Simulation summary

formula	symmetry	system	functional	result
NiAgCu4Al2	R3m	neutral Al-on-Cu antisite (next to 3 Ag, 6 Al, 2 Cu and 3 Ni), 32-atom cell	DFT-HSE06	DOS within ~0.4 eV of E<sub>F</sub> 0.239 states/eV per atom
tetragonal AsRh<sub>2</sub>SiSr	I4mm	-	DFT-r2SCAN	DOS within ~0.4 eV of E<sub>F</sub> 0.510 states/eV per atom
orthorhombic Ca<sub>2</sub>Cu<sub>4</sub>MgSi<sub>3</sub>	C222	Y<sub>Ca</sub> defect, 1 out of 6	r2SCAN+SOC	DOS within ~0.4 eV of E<sub>F</sub> 0.395 states/eV per atom
tetragonal CoNiRu<sub>2</sub>Si<sub>4</sub>Sr<sub>4</sub>	I-42m	-	r2SCAN+rVV10	DOS within ~0.4 eV of E<sub>F</sub> 0.538 states/eV per atom; E<sub>mix</sub> (ref. Sr<sub>2</sub>RuCoSi<sub>2</sub> and Sr<sub>2</sub>RuNiSi<sub>2</sub>, both P-4m2) -1.367 meV atom⁻¹